Computed values

Task: estimate the HSE12 result for Nb2CN (Cmc2_1).
Answer: DOS within ~0.4 eV of E_F 0.389 states/eV per atom

Q: What does HSE12 give for the (11-20) HgZn4S3Te2 surface (R3m) (8.1 Å film)?
A: The electron affinity (EA) is 3.61 eV.

Task: estimate the r2SCAN+rVV10 result for the (100) Fr2WOCl5 surface (I4mm) (3.6 Å film).
Answer: computed electronic band gap 0.00 eV

Task: estimate the DFT-r2SCAN result for a neutral Se-site vacancy (site 5 of 8) in MgZnSe2 (Cm) (32-atom cell).
Answer: mean outward displacement of first-shell atoms from the defect site -0.218 Å and displacement d_max of the most displaced host atom 1.123 Å

Task: estimate the DFT-HSE06 result for La4Ag2O (I4/mmm).
Answer: DOS within ~0.2 eV of E_F 0.697 states/eV per atom

Task: estimate the DFT-r2SCAN result for the (010) LaMoO4 surface (C2/c) (5.7 Å film).
Answer: electron affinity (EA) 2.90 eV

Q: What does vdW-DF2 give for Ti5NbAl2C4 (P-3m1)?
A: The DOS within ~0.4 eV of E_F is 0.370 states/eV per atom.

Task: estimate the DFT (LDA) result for substitutional Pb on the Ca site in CaCuBN (P4/nmm) (1 in 8) (remark: doubtful: it includes the strain energy of another functional's geometry).
Answer: ΔE_sub 4.73 eV

Q: What does DFT-r2SCAN give for the (100) surface of Y5SbBi4 (Immm) (8.8 Å film)?
A: The surface energy σ is 1.02 J m⁻².

Task: estimate the r2SCAN+D3(BJ) result for the (001) YBiO4 surface (P2/c) (8.2 Å film).
Answer: electron affinity (EA) 5.96 eV

Q: What does HSE06+D3(BJ) give for HfSnS4 (C2/m)?
A: The computed largest eigenvalue gap in the neighborhood of the Fermi level is 1.035 eV and the computed HOMO-LUMO gap is 1.035 eV.

Task: estimate the DFT-r2SCAN result for neutral C at an interstitial site in Hf3TaN4 (Pmm2) (32-atom cell, from the pure elements).
Answer: ΔE_f 4.00 eV

Task: estimate the DFT-r2SCAN result for the (11-20) surface of Sr2PdZn (R3m) (8.8 Å film).
Answer: surface energy σ 0.63 J m⁻²

Q: What does WC give for the (10-11) ZrCo6Si6 surface (P6/mmm) (11.0 Å film)?
A: The DOS within ~0.2 eV of E_F is 0.645 states/eV per atom.

Task: estimate the MACE-MPA-0 (machine-learned potential) result for Mg3AgCu2 (P4/mmm).
Answer: atomic volume 16.6 Å³/atom

Task: estimate the DFT-HSE06 result for the (0001) Mg4NiCu2 surface (R-3m) (7.0 Å film).
Answer: DOS within ~0.2 eV of E_F 0.500 states/eV per atom